Computed values

formula & space group & case & method & remark & result \\
\hline
thermal, non-plasma ALD of nickel films on Ni(111) from Ni(dmap)2 and N$_{2}$H$_{4}$ in sequence & - & doses: 10 Pa for 2 s then 100 Pa for 10 s, with 5 s purges, dmap: 1-dimethylamino-2-propoxide & a mean-field microkinetic model on r²SCAN+rVV10//rev-vdW-DF2 (worse than guessing on published processes) & this model missed its lab check; the model has no sink for the precursor's carbon, so any that stays limits growth; saturation is unsure, as dense layers rebuild the surface; no growth of Ni, with solid C favoured; that may be false, as this functional puts deposition too far uphill & net per-cycle Ni growth at 100 °C 0.00 atoms/nm² \\
the reactant complex of the gas-phase abstraction Rh(MeCp)(chd) + H → Rh(cyclo[CH2CHCHCHCHCH])(MeCp) + H2 & - & doublet; chd: 1,3-cyclohexadiene & PW6B95-D3(BJ)//ωB97X-D3(BJ) & not checked against measurements & relative enthalpy ΔH at 298 K (isolated reactants taken as zero) -106.5 kJ mol⁻¹ \\
reaction of BBr$_{3}$ with SiHCl$_{3}$ to form BBr$_{2}$SiCl$_{3}$ and HBr in the gas phase & - & - & CCSD(T)//ωB97X-D3(BJ) & not checked against measurements & enthalpy change from reactants to products at 298 K 72.3 kJ mol⁻¹ \\
β-gallium sesquioxide & C2/m, #12 & substitutional lead impurity at the gallium site (Pb$_{\mathrm{Ga}}$), 6-fold O-coordinated Ga site, mean distance 2.00 Å, total magnetic moment 1 μB for q = 0 and 0 μB for q = -1 & HSE06 & one charge is never the lowest (negative U) & generalized coordinate change ΔQ, charge states 0/-1 2.23 amu^½ Å; maximum displacement of any atom between the q = 0 and q = -1 geometries 0.20 angstrom \\